With N12-SX, we obtain for Mg6Ag2Ga [P-3m1] (remark: doubtful) a D(E) averaged from about 0.4 eV below to about 0.4 eV above E_F of 0.227 states/eV per atom. With DFT-PBEsol, we obtain for a Ni-for-Au substitution in Au2AgIn2Sn [P-4m2] (1/8 substitution) a D(E) averaged from about 0.4 eV below to about 0.4 eV above E_F of 0.374 states/eV per atom. With hybrid DFT (HSE06), we obtain for a Re-for-Si substitution (site 2 of 2) in palladosilicide (dipalladium silicide) (dopant: Re, 16.7%) a D(E) averaged from about 0.4 eV below to about 0.4 eV above E_F of 0.268 states/eV per atom. Calculations on a substitutional Sc impurity in molybdenum (Mo) [Im-3m] (1/32 substitution) with r2SCAN+SOC (remark: doubtful) yield a D(E) averaged from about 0.4 eV below to about 0.4 eV above E_F of 0.548 states/eV per atom. With DFT-PBEsol, we obtain for a Si-for-Ge substitution in Mg2Cu3Ge [R-3m] (1/4 substitution) a D(E) averaged from about 0.4 eV below to about 0.4 eV above E_F of 0.263 states/eV per atom. With EV93, we obtain for Y3Co7Ni2 [C2/m] a D(E) averaged from about 0.4 eV below to about 0.4 eV above E_F of 1.118 states/eV per atom, a spin polarization near the Fermi level of -62.33 % and a maximum local spin moment of 1.454 μ_B. Calculations on a Ta-for-Ti substitution in NiAs-type titanium(II) sulfide (1/18 substitution) with rev-vdW-DF2 yield a D(E) averaged from about 0.4 eV below to about 0.4 eV above E_F of 0.624 states/eV per atom. Calculations on Pd substituting for Rh (next to 2 Al and 10 Rh) in Rh7Al [Fm-3m] (1 in 28) with r2SCAN+SOC yield a D(E) averaged from about 0.4 eV below to about 0.4 eV above E_F of 0.945 states/eV per atom. With MS-B86bl, we obtain for Nb substituting for Ta in HfTaSe [P4/nmm] (1 in 8) a D(E) averaged from about 0.4 eV below to about 0.4 eV above E_F of 0.558 states/eV per atom. Calculations on Co substituting for As in Cu3AsSe4 [I-42m] (1 in 4) with DFT (r2SCAN) yield a D(E) averaged from about 0.4 eV below to about 0.4 eV above E_F of 0.468 states/eV per atom, a spin polarization near the Fermi level of 2.41 %, a total magnetization of the cell of 1.36 μ_B and a maximum local spin moment of 2.007 μ_B. With r2SCAN-L, we obtain for Y5CS5 [P-1] a D(E) averaged from about 0.4 eV below to about 0.4 eV above E_F of 0.212 states/eV per atom. With r2SCAN+rVV10, we obtain for Zr6CoAs2 [P31m] a D(E) averaged from about 0.4 eV below to about 0.4 eV above E_F of 0.790 states/eV per atom. Calculations on As substituting for Nb in Nb2AlC MAX phase [P63/mmc] (1 in 16) with hybrid DFT (HSE06) yield a D(E) averaged from about 0.4 eV below to about 0.4 eV above E_F of 0.297 states/eV per atom. Calculations on an Ag-for-Au substitution (next to 10 Au and 2 Ni) in NiAu7 [Fm-3m] (1/28 substitution) with hybrid DFT (HSE06) (remark: doubtful) yield a D(E) averaged from about 0.4 eV below to about 0.4 eV above E_F of 0.281 states/eV per atom. With rVV10, we obtain for Sn substituting for Fe (next to 8 Fe) in Fe11Si5 [Pm-3m] (4.55% Sn) a D(E) averaged from about 0.4 eV below to about 0.4 eV above E_F of 0.731 states/eV per atom, a spin polarization near the Fermi level of 39.00 %, a total magnetization of the cell of 20.18 μ_B and a maximum local spin moment of 2.611 μ_B. With DFT (r2SCAN), we obtain for HfSnS2Te2 [Cm] a D(E) averaged from about 0.4 eV below to about 0.4 eV above E_F of 0.272 states/eV per atom. Calculations on inverse Heusler Mn2CoSi with r2SCAN-L (remark: doubtful) yield a D(E) averaged from about 0.4 eV below to about 0.4 eV above E_F of 0.576 states/eV per atom, a spin polarization near the Fermi level of 92.89 % and a maximum local spin moment of 2.687 μ_B. Calculations on Sc4As3Te [P63/mmc] with DFT-PBEsol yield a D(E) averaged from about 0.4 eV below to about 0.4 eV above E_F of 0.301 states/eV per atom, a Hill-averaged shear modulus G_H of 55.01 GPa, a polycrystalline Young's modulus (Hill) of 136.2 GPa, an elastic stiffness c11 of 149.9 GPa, an elastic stiffness c12 of 51.31 GPa and an elastic stiffness c13 of 60.50 GPa. Calculations on Sb4Se3 [C2/m] with LAK yield a D(E) averaged from about 0.4 eV below to about 0.4 eV above E_F of 0.111 states/eV per atom. Calculations on a Zr-for-vanadium substitution (next to 4 Al, 1 Mn and 9 V) in V4MnAl [P4/mmm] (1/16 substitution) with hybrid DFT (HSE06) yield a D(E) averaged from about 0.4 eV below to about 0.4 eV above E_F of 0.650 states/eV per atom. With SCAN+rVV10, we obtain for Ru3CoNi2Al6 [I4/mmm] a D(E) averaged from about 0.4 eV below to about 0.4 eV above E_F of 0.233 states/eV per atom. With DFT-PBEsol, we obtain for V substituting for Cr (4-fold site) in MgCr5Se8 [I-4m2] (1 in 10) (remark: doubtful: the average over energy may be far from the value at the Fermi level itself, and can even change the other way) a D(E) averaged from about 0.4 eV below to about 0.4 eV above E_F of 0.319 states/eV per atom and a spin polarization near the Fermi level of 94.88 %. With vdW-DF-cx, we obtain for a N-for-O substitution in Li3SrNb4O12 [Im-3] (1/24 substitution) a D(E) averaged from about 0.4 eV below to about 0.4 eV above E_F of 0.108 states/eV per atom. With rVV10, we obtain for NbSnTe3Se [Pm] a D(E) averaged from about 0.4 eV below to about 0.4 eV above E_F of 0.530 states/eV per atom, a Hill-averaged shear modulus G_H of 14.76 GPa, a polycrystalline Young's modulus (Hill) of 37.62 GPa and a Poisson's ratio (Voigt–Reuss–Hill average) of 0.274.